At the DFT (r2SCAN) level, the (100) surface of TlHBr2 (I4/mcm) (7.3 Å film) shows a calculated band gap of 3.26 eV.
According to DFT (r2SCAN), a B1 Cu1 Se2(010) slab (Pna2₁, no. 33) (11.0 Å thick) has a calculated band gap of 1.69 eV.
At the HISS level, a (110) film of La8PtAu2 (about 10 Å thick (on the ordered crystal's own axes), with Lu for the outermost La) shows a calculated band gap of 0.00 eV.
According to hybrid DFT (HSE06), an In3 S6 Sb1(010) slab (P2₁/m, no. 11) (7.7 Å thick) has a calculated band gap of 2.83 eV.